Computed values

Al5BiAs2Se3 [Pmm2] by HSE06 → mean interatomic distance between bismuth and its 4 nearest neighbouring atoms 2.673 angstrom